Calculated properties

Calculations on Si vacancy hopping in hexagonal NbSi2 [#180] (self-diffusion) with RPBE on r2SCAN geometries (remark: not checked against measurements; activation energies built on it missed their lab check) yield a migration barrier (within the (001) plane) of 0.64 eV and a upper bound on the migration barrier (in all three dimensions) of 0.77 eV.
With r2SCAN meta-GGA, we obtain for interstitial Cr diffusion in cubic Ta [#229] (remark: not checked against measurements; activation energies built on it missed their lab check) a migration barrier (in all three dimensions) of 0.33 eV.
With DFT (PBEsol), we obtain for vacancy-assisted diffusion of substitutional Ta on W sites in α-W (path: the lowest for long-range travel) a migration barrier of 1.74 eV.
Calculations on interstitial Ru diffusion in tetragonal Ta4N3 [#139] (vacancy-ordered rock-salt structure) with RPBE on r2SCAN geometries (remark: not checked against measurements; a lower path may be missing) yield a migration barrier (within the (001) plane) of 2.62 eV, a migration barrier (in all three dimensions) of 3.16 eV and a solution energy at the highest saddle (against bulk Ru) of 8.33 eV.
Calculations on diffusion of the pair of substitutional Sn and a vacancy on Si sites along the (114)[1-10] symmetric tilt grain boundary in C11b WSi2 with RPBE (remark: not checked against measurements) yield a migration barrier (along [1-10]) of 2.74 eV and a migration barrier (along [22-1]) of 3.47 eV.
Calculations on Cr diffusion via vacancies in tetragonal Nb4N3 [#139] (on Nb's site, paired with a vacancy of Nb) with r2SCAN meta-GGA (remark: not checked against measurements; activation energies built on it missed their lab check) yield a migration barrier (within the (001) plane) of 3.43 eV, a upper bound on the migration barrier (in all three dimensions) of 4.23 eV and a top of the highest hop in which the guest moves (above the lowest guest-vacancy pair) of 1.90 eV.
With r2SCAN meta-GGA, we obtain for Sc migration by the vacancy mechanism in TaSi2 [P6222] (on Ta's site, paired with a vacancy of Ta) (remark: not checked against measurements; an upper bound; activation energies built on it missed their lab check) a migration barrier (along [001]) of 5.86 eV, a upper bound on the migration barrier (in all three dimensions) of 5.91 eV and a top of the highest hop in which the guest moves (above the lowest guest-vacancy pair) of 5.54 eV.
Calculations on Pt diffusion via vacancies in cubic NbC [#225] (on Nb's site, paired with a vacancy of Nb) with optB86b-vdW on r2SCAN geometries (remark: not checked against measurements; activation energies built on it missed their lab check) yield a migration barrier (in all three dimensions) of 3.88 eV and a top of the highest hop in which the guest moves (above the lowest guest-vacancy pair) of 3.88 eV.